Computed values

TiCu2Al in Fm-3m, +2% biaxial strain in the (110) plane
functional: r2SCAN
density of states within about 0.2 eV of the Fermi energy: 0.411 states/eV per atom
⟨vF⟩: 5.171 10⁵ m/s
E_strain: 9.214 meV per atom
⟨σ∥⟩ (tension positive): 5.345 GPa

As4OS3 in P1, under biaxial strain of +1.5% in the (001) plane
functional: PET-OMAD-S+D3(BJ) (machine-learned potential)
remark: without LO-TO splitting
top zone-centre optical mode: 500 1/cm

ordered SnS0.2Se0.6Te0.2 in R3m
functional: LDA
atomic volume: 26.6 Å³ per atom

A15 V3Au in Pm-3n, +1.6% biaxial strain in the (110) plane
functional: PBEsol
lowest q = 0 optical phonon frequency ν_opt (minus sign if imaginary): 75.69 1/cm

TaHf2Mo3Al2 in C2, on the lattice of TaNb2Mo3Al2
functional: r2SCAN+D3(BJ)-ATM
density of states within about 0.2 eV of the Fermi energy: 0.967 states/eV per atom

CsAgPbF6 in P312, on the lattice of CsNaPbF6
functional: PBEsol
remark: without LO-TO splitting
top zone-centre optical mode: 468 1/cm

V2MoIr intermetallic in Fm-3m
functional: PET-OMat-S (machine-learned potential)
Hill-averaged shear modulus GH: 95.56 GPa
VRH Young's modulus: 253.1 GPa
elastic modulus C11: 386.7 GPa
elastic modulus C12: 166.6 GPa
elastic modulus C44: 86.96 GPa
ν (Hill average): 0.324

Li3Tl in Fm-3m, +0.5% biaxial strain in the (111) plane
functional: HSE06
theoretical bandgap energy: 0.00 eV